Computed values

| Compound | Space group | Case | Theory | Remark | E_surf [J/m2] |
|---|---|---|---|---|---|
| Ru2P | Fm-3m | (111) surface, 12.7 Å film | r2SCAN+rVV10 | doubtful: it includes the strain energy of another functional's geometry | 2.21 |
| TaSiC2 | P63mc | (11-20) surface, 6.4 Å film | GGA-PBE | doubtful: it includes the strain energy of another functional's geometry | 1.95 |
| Sn4Ge3 | C2/m | (001) surface, 18.5 Å film | DFT-LDA | doubtful: it includes the strain energy of another functional's geometry | 0.50 |
| Ru2PtNi | Cm | (010)-oriented surface, 4.0 Å thick film | DFT-LDA | doubtful: it includes the strain energy of another functional's geometry | 3.06 |
| NdRh2Si2 | I4/mmm | (100) surface, 6.0 Å film | GGA-PBE | doubtful: it includes the strain energy of another functional's geometry | 1.87 |
| hexagonal Na3Sb | - | (0001)-oriented surface, 4.8 Å thick film | GGA-PBE | - | 0.27 |
| wurtzite CdTe | P63mc | (10-10) surface, 7.9 Å film | SevenNet-0 (machine-learned potential) | - | 0.15 |
| TaNbP2 | P-6m2 | (11-20) surface, 10.0 Å film | r²SCAN | doubtful: it includes the strain energy of another functional's geometry | 2.56 |
| CrSi2 | I4/mmm | (110) surface, 8.7 Å film | GGA-PBEsol | doubtful | 2.29 |
| rhombohedral Al4C3 | R-3m | (11-20) surface, 6.7 Å film | rev-vdW-DF2 | doubtful: it includes the strain energy of another functional's geometry | 2.03 |
| CdHgSeTe | R3m | (11-20) surface, 6.8 Å film | PW91 | - | 0.26 |
| NbMoN2 | P-6m2 | (11-20)-oriented surface, 8.8 Å thick film | SevenNet-l3i5 (machine-learned potential) | - | 1.25 |